First-principles data

- Rh2NiAl3 (P4/mmm, no. 123), neutral vacancy on the aluminum sublattice (VAl) (8-fold site), cell size N_atoms = 24: DFT-PBEsol DOS near EF (about ±0.4 eV) 0.343 states/eV per atom
- 1T-PtSe2 (P-3m1): SCAN+rVV10 DOS near EF (about ±0.4 eV) 0.133 states/eV per atom
- TaW7 (R-3m), neutral W vacancy (site 3 of 3), 32-atom cell: TM DOS near EF (about ±0.4 eV) 0.473 states/eV per atom
- V3CrSnTe8 (R3m), neutral Te vacancy (next to 1 Sn and 3 V), 26-atom cell: DFT (r2SCAN) DOS near EF (about ±0.4 eV) 0.415 states/eV per atom, spin polarisation near the Fermi level 68.37 %, net spin magnetic moment per cell 17.75 μB, largest atomic spin magnetic moment 3.381 μB
- Ag11CuSn3Sb (Pmm2, no. 25), lithium dopant on a silver site (LiAg) (site 6 of 6), sublattice concentration 1/22: DFT (r2SCAN) DOS near EF (about ±0.4 eV) 0.254 states/eV per atom
- Pd2CuSn (P4/mmm, no. 123), neutral tin antisite on the copper site (SnCu), cell size N_atoms = 32: hybrid DFT (HSE06) DOS near EF (about ±0.4 eV) 0.395 states/eV per atom
- rubidium copper trifluoride (P4/mbm, no. 127): DFT-PBEsol (remark: doubtful: it relaxed to a cell whose proportions differ from the given one's by over 8%) DOS near EF (about ±0.4 eV) 0.298 states/eV per atom
- Sc6As3PS2 (P-1, no. 2): DFT (r2SCAN) DOS near EF (about ±0.4 eV) 0.297 states/eV per atom
- Ti2NbMo3 (C2, no. 5), chromium dopant on a molybdenum site (CrMo) (next to 6 Mo, 4 Nb and 4 Ti), sublattice concentration 1/12: BEEF-vdW DOS near EF (about ±0.4 eV) 0.980 states/eV per atom
- PtPdV6Si4 (Pm, no. 6): MS-PBEl DOS near EF (about ±0.4 eV) 0.657 states/eV per atom
- Sr2MgPd4Si3 (P-4m2): MN15-L DOS near EF (about ±0.4 eV) 0.498 states/eV per atom
- ScIrPtZn (F-43m, no. 216): DFT-PBEsol DOS near EF (about ±0.4 eV) 0.352 states/eV per atom
- MoSi2-type Ti2Pd, lanthanum dopant on a titanium site (LaTi), 10% La-doped: HLE17 DOS near EF (about ±0.4 eV) 1.130 states/eV per atom
- RbF2 (I4/mmm, no. 139), cesium dopant on a rubidium site (CsRb), sublattice concentration 1/8: r2SCAN+D3(BJ)+SOC DOS near EF (about ±0.4 eV) 0.742 states/eV per atom
- C11b Cr2Al (I4/mmm, no. 139): r2SCAN+rVV10 DOS near EF (about ±0.4 eV) 0.717 states/eV per atom
- TaMoFe4 (F-43m, no. 216), neutral vacancy on the molybdenum sublattice (VMo), cell size N_atoms = 24: DFT (r2SCAN) DOS near EF (about ±0.4 eV) 0.740 states/eV per atom, spin polarisation near the Fermi level 14.43 %, net spin magnetic moment per cell 36.63 μB, largest atomic spin magnetic moment 2.588 μB
- SrRuZnP (P4/nmm, no. 129): vdW-DF2 DOS near EF (about ±0.4 eV) 0.436 states/eV per atom
- Mg4ZrNb3N8 (R-3m, no. 166), tungsten dopant on a niobium site (WNb), sublattice concentration 1/6: SG4 DOS near EF (about ±0.4 eV) 0.296 states/eV per atom
- LuPtSn (P31m, no. 157), neutral tin antisite on the platinum site (SnPt) (next to 3 Lu and 6 Sn), cell size N_atoms = 27: DFT-PBEsol DOS near EF (about ±0.4 eV) 0.316 states/eV per atom
- A15 Mo3Ge, tungsten dopant on a molybdenum site (WMo), sublattice concentration 1/24: TASK DOS near EF (about ±0.4 eV) 0.458 states/eV per atom
- potassium hexafluoroplatinate(V) (R-3m, no. 166), strontium dopant on a potassium site (SrK), 25% Sr-doped: DFT (r2SCAN) DOS near EF (about ±0.4 eV) 0.867 states/eV per atom
- HfGa2-type TiAl2, germanium dopant on an aluminum site (GeAl) (next to 6 Al and 6 Ti), sublattice concentration 1/16: r2SCAN+SOC DOS near EF (about ±0.4 eV) 0.438 states/eV per atom
- UAsTe (P4/nmm, no. 129), neutral vacancy on the uranium sublattice (VU), cell size N_atoms = 24: EV93 DOS near EF (about ±0.4 eV) 1.443 states/eV per atom, spin polarisation near the Fermi level 80.65 %, net spin magnetic moment per cell 14.25 μB, largest atomic spin magnetic moment 2.110 μB
- Hf3ZrS7Te (P3m1, no. 156): HSE06+D3(BJ) (remark: doubtful) DOS near EF (about ±0.4 eV) 0.127 states/eV per atom